Simulation summary

Formula	Space group	System	Theory	Remark	Result
monoclinic BaGeSiS₄	P2₁/m	promethium incorporated on the germanium sublattice, under the most favorable growth conditions for the defect	r2SCAN+rVV10 with HSE06 band edges	-	formation energy E_f of the defect with charge +1 for a Fermi level at the top of the valence band -0.22 eV; formation energy E_f of the defect with charge 0 for a Fermi level at the top of the valence band 2.44 eV; formation energy E_f of the defect with charge -1 for a Fermi level at the top of the valence band 5.55 eV
SiC	-	Mo migration by the interstitial mechanism, 4H, charge +1, unpaired electrons: 1	RPA+ on HSE06's orbitals	In earlier runs, with structures that HSE06 relaxed itself, its barrier was 3.55 eV, so r2SCAN's may not suit this or the later methods; this method missed its lab check	(0 0 1) in-plane migration barrier 3.85 eV
Pd3In7	Im-3m	(110) surface, ending in In over Pd	r²SCAN	-	work function Φ 4.03 eV
triclinic BiTaO₄	-	(01-1) slab, O-terminated, with O and TaO beneath, from the bulk band edges	HSE	-	EA 4.43 eV